First-principles data

ULaO₄ (R3̄m, no. 166) was studied in r2SCAN, where its mass density equals 8.71 g/cm³, its decomposition energy (negative if stable) equals -50 meV per atom and its atomization energy per atom equals 7.21 eV atom⁻¹.
HgSrBaTe₃ (Pnma, no. 62) was studied in r2SCAN+rVV10, where its mass density equals 6.24 g/cm³, its decomposition energy (negative if stable) equals 52 meV per atom and its atomization energy per atom equals 3.46 eV atom⁻¹.
LaAuGe (P63mc) was studied in PBE, where its mass density equals 9.38 g/cm³, its atomization energy per atom equals 4.56 eV atom⁻¹ and its electronic DOS g(EF) equals 0.17 per eV per atom.
Within r2SCAN, Dy2Ni2Sn (Immm) is found to have a mass density of 9.50 g/cm³, a decomposition energy (negative if stable) of 14 meV per atom and an electronic DOS g(EF) of 0.60 per eV per atom.
TiAl3-type InPd₃ was studied in r2SCAN+rVV10, where its mass density equals 11.43 g/cm³, its decomposition energy (negative if stable) equals 6 meV per atom, its atomization energy per atom equals 4.50 eV atom⁻¹ and its electronic DOS g(EF) equals 0.34 per eV per atom.
α-thorium orthosilicate was studied in r2SCAN, where its mass density equals 6.65 g/cm³, its decomposition energy (negative if stable) equals -19 meV per atom and its atomization energy per atom equals 7.29 eV atom⁻¹. Experiment gives ThSiO4 (I41/amd) a density of 6.71 g/cm³ (α, zircon type (thorite), hydrothermal).
Within r2SCAN, GaRh₆LaGe₃ (Amm2, no. 38) is found to have a mass density of 9.99 g/cm³, an atomization energy per atom of 5.40 eV atom⁻¹ and an electronic DOS g(EF) of 0.408 per eV per atom.
Within PBE, AlSrH₄Cl (Pmmn, no. 59) is found to have a mass density of 2.48 g/cm³, a decomposition energy (negative if stable) of 66 meV per atom and an atomization energy per atom of 2.86 eV atom⁻¹.
Within r2SCAN, Na3Sc2(PO4)3 (R32) is found to have a mass density of 2.76 g/cm³, a decomposition energy (negative if stable) of 58 meV per atom and an atomization energy per atom of 5.60 eV atom⁻¹. Experimentally, Na3Sc2(PO4)3 (monoclinic) has a density of 2.81 g/cm³.
CoMn₄Sb₄ (Pmm2, no. 25) was studied in r2SCAN, where its mass density equals 7.22 g/cm³, its atomization energy per atom equals 3.25 eV atom⁻¹ and its electronic DOS g(EF) equals 0.406 per eV per atom.
Within r2SCAN, alpha-tungstic oxide (P4/ncc, no. 130) is found to have a mass density of 7.11 g/cm³, a decomposition energy (negative if stable) of 5 meV per atom and an atomization energy per atom of 6.43 eV atom⁻¹. In the lab, WO3 (P21/c) shows a cohesive energy of 2439.8 kJ/mol (standard enthalpy of atomisation at 298 K). In the lab, WO3 (monoclinic, P21/c) shows a density of 7.2 g/cm³.
Within r2SCAN+rVV10, PdCa₂F₆ (Cmce, no. 64) is found to have a mass density of 4.18 g/cm³, a decomposition energy (negative if stable) of 13 meV per atom and an atomization energy per atom of 4.90 eV atom⁻¹.